## amorphous Ga-Zn oxide (Ga:Zn = 5:1), O atom (bonded to 2 Ga and 1 Zn at 1.84 to 2.08 Å), defect-free, quenched sample 5
r2SCAN results
remark: such values missed their lab check; a learned potential made the glass
quadrupole coupling C_Q of ¹⁷O: 5.53 MHz
field-gradient asymmetry η: 0.46

## amorphous InGaO_x (In/Ga = 1/1), O atom (bonded to 2 In and 2 Ga; 3.29 Å from the defect) at an O vacancy with one H 3.2 Å away (charge -1; as H on metal; the missing O was bonded to 3 In and 1 Ga; the metals nearest to the vacant site are Ga at 1.7 Å, In at 1.8 Å, In at 2.5 Å, Ga at 3.6 Å and Ga at 3.7 Å)
HSE06 on r²SCAN geometries results
remark: such values missed their lab check; a learned potential made the glass; metals trap two of the electrons, and in HSE06 such forms are almost never as stable as charge +1
quadrupole coupling C_Q of ¹⁷O: 2.56 MHz